Simulation summary

* gaseous Se(SMe)2⁺, doublet, cation of: bis(methanethiolato)selenium: ωB97X-D3(BJ) net Hirshfeld charge on the Se atom 0.35 e, Hirshfeld charge on each methanethiolato ligand 0.33 e, Hirshfeld spin population ρ_spin(Se) 0.48, Hirshfeld spin population on each methanethiolato ligand 0.26
* gaseous SeH(OMe), name: hydrido(methoxo)selenium: ωB97X-D3(BJ) net Hirshfeld charge on the Se atom 0.09 e, Hirshfeld net atomic charge of the lone H substituent at the central Se 0.04 e, Hirshfeld fragment charge of CH3O -0.12 e
* gaseous SeOCl2⁺, doublet, cation of: dichlorooxoselenium: ωB97X-D3(BJ) net Hirshfeld charge on the Se atom 0.69 e, net Hirshfeld charge on the O atom -0.01 e, Hirshfeld charge q(Cl) per atom 0.16 e, Hirshfeld spin population ρ_spin(Se) 0.09, Hirshfeld spin population ρ_spin(O) 0.79, Hirshfeld spin population ρ_spin of each Cl 0.06
* gaseous SeCl(SH), name: chloro(sulfanyl)selenium: ωB97X-D3(BJ) net Hirshfeld charge on the Se atom 0.10 e, net Hirshfeld charge on the Cl atom -0.12 e, q_Hirshfeld(SH) 0.02 e
* gaseous SeOF3⁻, singlet, anion of: trifluorooxoselenium: ωB97X-D3(BJ) net Hirshfeld charge on the Se atom 0.44 e, net Hirshfeld charge on the O atom -0.45 e, Hirshfeld q_min(F) -0.38 e, Hirshfeld charge of the most positive fluorine atom -0.24 e
* gaseous SeH(OMe)⁺, doublet, cation of: hydrido(methoxo)selenium: ωB97X-D3(BJ) net Hirshfeld charge on the Se atom 0.64 e, Hirshfeld net atomic charge of the lone H substituent at the central Se 0.13 e, Hirshfeld fragment charge of CH3O 0.23 e, Hirshfeld spin population ρ_spin(Se) 0.67, Hirshfeld spin on the terminal H bound directly to the central Se 0.01, Hirshfeld spin on the OMe ligand 0.32
* gaseous SeHF⁺, doublet, cation of: fluorohydridoselenium: ωB97X-D3(BJ) net Hirshfeld charge on the Se atom 0.85 e, net Hirshfeld charge on the H atom 0.15 e, net Hirshfeld charge on the F atom 0.00 e, Hirshfeld spin population ρ_spin(Se) 0.86, Hirshfeld spin population ρ_spin(H) 0.02, Hirshfeld spin population ρ_spin(F) 0.12
* gaseous SeOBr2, name: dibromooxoselenium: ωB97X-D3(BJ) net Hirshfeld charge on the Se atom 0.48 e, net Hirshfeld charge on the O atom -0.32 e, Hirshfeld charge q(Br) per atom -0.08 e
* gaseous SeBr, name: selenium monobromide: ωB97X-D3(BJ) net Hirshfeld charge on the Se atom 0.03 e, net Hirshfeld charge on the Br atom -0.03 e, Hirshfeld spin population ρ_spin(Se) 0.85, Hirshfeld spin population ρ_spin(Br) 0.15
* gaseous SeMe(NCO)⁻, doublet, anion of: (isocyanato)(methyl)selenium: ωB97X-D3(BJ) net Hirshfeld charge on the Se atom -0.17 e, Hirshfeld partial charge on the methyl (Me) ligand -0.09 e, Hirshfeld charge on the isocyanato ligand -0.74 e, Hirshfeld spin population ρ_spin(Se) 0.74, Hirshfeld spin population on the methyl ligand 0.05, Hirshfeld spin population on the isocyanato ligand 0.21
* gaseous SeI⁺, triplet, cation of: selenium monoiodide: ωB97X-D3(BJ) net Hirshfeld charge on the Se atom 0.49 e, net Hirshfeld charge on the I atom 0.51 e, Hirshfeld spin population ρ_spin(Se) 1.40, Hirshfeld spin population ρ_spin(I) 0.60
* gaseous SeHI⁻, doublet, anion of: hydridoiodoselenium: ωB97X-D3(BJ) net Hirshfeld charge on the Se atom -0.41 e, net Hirshfeld charge on the H atom -0.01 e, net Hirshfeld charge on the I atom -0.58 e, Hirshfeld spin population ρ_spin(Se) 0.58, Hirshfeld spin population ρ_spin(H) 0.01, Hirshfeld spin population ρ_spin(I) 0.41
* gaseous SeF5⁻, singlet, anion of: selenium pentafluoride: ωB97X-D3(BJ) net Hirshfeld charge on the Se atom 0.48 e, Hirshfeld q_min(F) -0.32 e, Hirshfeld charge of the most positive fluorine atom -0.20 e
* gaseous Se(CF3)⁻, singlet, anion of: (trifluoromethyl)selenium: ωB97X-D3(BJ) net Hirshfeld charge on the Se atom -0.62 e, net charge on the trifluoromethyl ligand from Hirshfeld population analysis -0.38 e